Computed values

Sr2AgO2Br [R-3m]; PBEsol; atomic volume 23 Å3/atom
Hg2Cd4TeSSe4 [Cm]; optB86b-vdW (remark: doubtful: it includes the strain energy of another functional's geometry); mixing energy relative to HgCd2SSe2 and HgCd2TeSe2 in the P3m1 structure 0.586 meV atom⁻¹
Ti2SiAsTe2 [P-4m2]; r2SCAN+D3(BJ); cell length a 3.585 Å; lattice parameter c 9.655 Å; ρ_calc 6.074 g cm⁻³; ⟨dNN⟩ 2.680 Å
bismuth sulfide (Bi2S3) [R-3c], +1.6% uniaxial strain along [0001]; HSE06; cell length a 7.178 Å; lattice parameter c 18.83 Å; ρ_calc 6.097 g cm⁻³; ⟨dNN⟩ 2.753 Å; shortest Bi–neighbor distance in the first coordination shell 2.753 Å; maximum distance from Bi to its first-shell neighbors 2.890 Å [measured: unstrained Bi2S3 (orthorhombic, Pnma): density 6.78 g/cm³ (298 K)]
YBiO2I2 [P4mm], +3% biaxial strain in the (001) plane, other dimensions held; HLE17; calculated min. direct gap 2.462 eV
Pb3SnSe4 [R-3m], -3% biaxial strain in the (0001) plane; GFN1-xTB (tight binding) (remark: without LO-TO splitting); ω_max(Γ) 208 cm⁻¹
Cd3ZnTe3S [Pmm2], +2% uniaxial strain along [001], other dimensions held; r2SCAN; lowest q = 0 optical phonon frequency ν_opt (minus sign if imaginary) 32.89 cm⁻¹
PdCuIn2 [Fm-3m]; HSE06; formation energy per atom -0.3 eV atom⁻¹